GeGa2Sb2Se7 (space group P3m1) / SevenNet-0 (machine-learned potential) (remark: doubtful: it includes the strain energy of another functional's geometry) / ΔHf: -0.31 eV/atom
ordered Hf0.5Zr0.5Se2 (space group No. 119) / r²SCAN / theoretical min. direct gap: 0.384 eV
AlCu2Ru (space group No. 225) / GGA-PBEsol / orientation-averaged ρλ product: 9.714 10⁻¹⁶ Ω m²
AlGa2As3 (space group No. 8), -1% [100] uniaxial strain / PW91 / average electron effective mass: 0.04 mₑ
AgCs2SbI6 (space group No. 123), +3.6% biaxial strain parallel to (100), zero out-of-plane strain / GGA-PBEsol (remark: doubtful) / strain energy per atom: 13.52 meV/atom
Ti2MgBaO6 (space group No. 25) / HSEsol / theoretical band gap Eg: 4.21 eV
In6GaAlN8 (space group P3m1), -4.5% uniaxial strain along [0001] / GGA-PBEsol / average electron effective mass: 0.06 mₑ
ordered Mg0.5Zn0.5O (space group No. 156), biaxial ε∥ = +0.5%, (0001) plane / DFT-LDA / strain energy per atom: 0.311 meV/atom / average in-plane stress (tensile positive): 1.012 GPa
In2NSb (space group P-4m2) / PW91 (remark: doubtful) / electronic density of states near the Fermi level (within about 0.2 eV): 0.430 states/eV per atom / average electron speed at the Fermi level: 5.085 10⁵ m/s
Ru2Co2PtSi10 (space group R3m) / SCAN (remark: doubtful: it includes the strain energy of another functional's geometry) / ΔHf: -0.40 eV/atom
ordered CdS0.2Te0.8 (space group No. 160) / DFT-LDA (remark: doubtful: it includes the strain energy of another functional's geometry) / ΔHf: -0.37 eV/atom
TaZrSi4 (space group No. 22), +2% [001] uniaxial strain / GGA-PBE / volume: 15.7 Å^3/atom
NaLiMg2F6 (space group Amm2), at 5 GPa / MS2 / average electron effective mass: 0.57 mₑ
ordered In0.5Ga0.5As (space group No. 8), Cm site ordering, fraction of unlike pairs = 44% / GGA-PBE / relative energy vs. the Cm ordering with 61% heteroatomic pairs: 7.959 meV/atom
Co2K6O5 (space group No. 136) / PBE+U / ΔHf: -1.44 eV/atom
CrGaO3 (space group R32), +0.75% biaxial strain in the (0001) plane / PET-OMat-S (machine-learned potential) / volume: 10.3 Å^3/atom
SnHfSr2O6 (space group No. 127) / r²SCAN / average electron effective mass: 0.38 mₑ
TiZr2N3 (space group No. 11), +2% biaxial strain parallel to (010), zero out-of-plane strain / SevenNet-0 (machine-learned potential) / strain energy per atom: 15.99 meV/atom / average in-plane stress (tensile positive): 10.60 GPa
ordered Ti5Ge2.5Si0.5 (space group No. 38), biaxial ε∥ = +3%, (100) plane / PET-OMAD-S (machine-learned potential) / volume: 16.3 Å^3/atom
NbTaVC3 (space group No. 107) / SevenNet-l3i5 (machine-learned potential) / elastic stiffness c44: 111.0 GPa / νH: 0.291 / polycrystalline P-wave velocity: 7.747 km s⁻¹ / polycrystalline transverse sound velocity: 4.206 km s⁻¹ / elastic-constant Debye temperature TD: 633.4 K
MoMnBa2O6 (space group No. 139) / RPBE (remark: not the ground state) / magnetic moment: 0.50 μB/atom
ScBAl2N4 (space group No. 6) / GGA-PBEsol / volume: 9.9 Å^3/atom
L10 FePd (space group P4/mmm) / GGA-PBE (remark: without LO-TO splitting) / highest phonon wavenumber at q = 0 (without LO–TO splitting): 215 cm⁻¹
GaB5N4P2 (space group Cm), at 2 GPa / DFT-LDA / volume: 11.3 Å^3/atom